Calculated properties

TiAlCa2Si2O9F (No. 1) by r2SCAN meta-GGA -> distance to the next valence band 0.04 eV
C14H14BrNO2 (Cc) by r²SCAN+rVV10 -> distance to the next valence band 0.00 eV
Cs5H2F3 (No. 12) by r²SCAN+rVV10 -> distance to the next valence band 0.17 eV
Ba3U2O19As4 (No. 15) by r2SCAN meta-GGA -> distance to the next valence band 0.00 eV
Sn2Na3ClF6 (No. 167) by r2SCAN meta-GGA -> distance to the next valence band 0.00 eV
InKTe2 (No. 140) by r²SCAN+rVV10 -> distance to the next valence band 0.09 eV
ZrCaK2Se4 (No. 10) by r²SCAN+rVV10 -> distance to the next valence band 0.13 eV
InS (No. 187) by r²SCAN+rVV10 -> distance to the next valence band 1.00 eV
SnAuLa3Se7 (No. 173) by r²SCAN+rVV10 -> distance to the next valence band 0.00 eV
Mo3MgS4 (No. 2) by r2SCAN meta-GGA -> distance to the next valence band 0.12 eV
YLiGe2O6 (No. 15) by r2SCAN meta-GGA -> distance to the next valence band 0.07 eV
Sr3BiI3 (Pm-3m) by r²SCAN+rVV10 -> distance to the next valence band 0.00 eV
Tl3ScP2O8 (No. 164) by r2SCAN meta-GGA -> distance to the next valence band 0.00 eV
PdLi2Rb2O4 (No. 12) by r2SCAN meta-GGA -> distance to the next valence band 0.02 eV
C12H15NO8S (No. 4) by r²SCAN+rVV10 -> distance to the next valence band 0.00 eV
MgNa4TeO6 (No. 5) by r2SCAN meta-GGA -> distance to the next valence band 0.02 eV
CuBiP2Se6 (No. 148) by r²SCAN+rVV10 -> distance to the next valence band 0.00 eV
ScRbFr2I6 (No. 225) by r²SCAN+rVV10 -> distance to the next valence band 0.00 eV
Li2TlInF6 (R-3) by r2SCAN meta-GGA -> distance to the next valence band 1.48 eV
MgLi2H4 (No. 55) by r2SCAN meta-GGA -> distance to the next valence band 0.27 eV
Tl2HfI2Br4 (C2/m) by r²SCAN+rVV10 -> distance to the next valence band 0.10 eV
Cs2SeI6 (No. 225) by r²SCAN+rVV10 -> distance to the next valence band 0.00 eV
Rh2VScSb2 (No. 31) by r2SCAN meta-GGA -> distance to the next valence band 0.17 eV
Y2NdNa3S6 (No. 12) by r2SCAN meta-GGA -> distance to the next valence band 0.00 eV